Simulation summary

According to r2SCAN meta-GGA, 4H-SiC (0001) with a TiPdGe overlayer has an interface energy of 0.98 J/m^2.
According to r2SCAN meta-GGA, Si (100) with a Ru$_{2}$P overlayer has an interface energy of 0.35 J/m^2.
According to r2SCAN meta-GGA, diamond (100) with a Rh$_{2}$Ge overlayer has an interface energy of 4.42 J/m^2.
At the r2SCAN meta-GGA level, AlGaAs$_{2}$ (001) with a Ta$_{2}$Co overlayer shows an interface energy of 0.95 J/m^2.
At the r2SCAN meta-GGA level, α-Ga$_{2}$O$_{3}$ (0001) with a Zr$_{2}$Ni overlayer shows an interface energy of -4.66 J/m^2.
According to r2SCAN meta-GGA, Si (100) with a Rh$_{2}$Si overlayer, with segregated Zn has an interface energy of 0.33 J/m^2.
At the r2SCAN meta-GGA level, Ge (110) with a CuZn overlayer shows an interface energy of 0.86 J/m^2.
At the r2SCAN meta-GGA level, 6H-SiC (000$\bar{1}$) with a PtSn overlayer shows an interface energy of 1.35 J/m^2.